{"formula": "monoclinic HfO2", "sg": "P21/c", "case": "Cu on Hf's site, charge -1, spin 1, about C1 symmetry, nucleus: O with 3 Hf at 2.11 to 2.21 Å and 1 Cu at 2.31 Å, 2.31 Å from the atom with the most spin", "xc": "HSE", "remark": "the ground state is unsure", "isotropic ¹⁷O hyperfine coupling a [MHz]": -11.7, "axial ¹⁷O hyperfine coupling b (A∥ = a + 2b) [MHz]": -5.37, "quadrupole coupling eQVzz/h of ¹⁷O [MHz]": -1.32, "field-gradient asymmetry η": 0.41, "net spin on the atom (in its Voronoi cell) [electrons]": 0.057, "net s spin on the atom (in its PAW sphere) [electrons]": 0.003}
{"formula": "gas-phase reaction TaF5 + H2 → TaHF4 + HF", "xc": "transition-state theory on PBE0-D3(BJ)", "remark": "not checked against measurements; the saddle lies below the separated products", "log10 of the rate per molecule in s⁻¹ under 100 Pa of the co-reactant (200 °C)": -11.2, "log10 of the rate per molecule in s⁻¹ under 100 Pa of the co-reactant (300 °C)": -8.5, "log10 of the rate per molecule in s⁻¹ under 100 Pa of the co-reactant (400 °C)": -6.6}